DFT results

compound & symmetry & case & theory & remark & result \\
\hline
monoclinic Zr₅NbC₆ & C2/m, monoclinic & Si-for-C substitution (Si_C) (site 2 of 2), 1 out of 18 & hybrid DFT (HSE06) & - & density of states within about 0.4 eV of the Fermi energy 0.168 states/eV per atom \\
HfRh3Ge2 & P63/mmc & (10-10) surface, 7.3 Å film & r²SCAN+SOC & - & work function 4.7 eV \\
tetragonal Ti₈Mn₂CoRh₅ & I4/mmm, tetragonal & - & DFT (r2SCAN) & doubtful: it includes the strain energy of another functional's geometry & mixing energy relative to Ti₄MnRh₃ and Ti₄MnCo₃ in the P4/mmm structure -30.68 meV atom⁻¹ \\
monoclinic Co₂ZrTi₂Ge₄ & C2/m, monoclinic & - & PET-OMat-S (machine-learned potential) & - & average volume per atom 15 Å³/atom \\
(112̄0) rhombohedral RhPt₂Zn surface & R3̄m, rhombohedral & t_film = 9.6 Å & vdW-DF-cx & doubtful & work function 4.5 eV \\
(112̄0) rhombohedral Sc₄IrCoNi₂ surface & R3̄m, rhombohedral & t_film = 6.6 Å & GAM & - & work function 3.6 eV \\
SrFeB & P4/nmm & (100) surface, 3.7 Å film & PBEsol+DMFT & - & max. long-lived d moment (PM state) 0.369 Bohr magnetons; max. d-shell μ_inst 1.734 Bohr magnetons; quasiparticle mass enhancement 1.284 \\
trigonal Ca₆Sn₂O & P3̄m1, trigonal & - & r²SCAN+D3(BJ)-ATM & - & average volume per atom 26 Å³/atom \\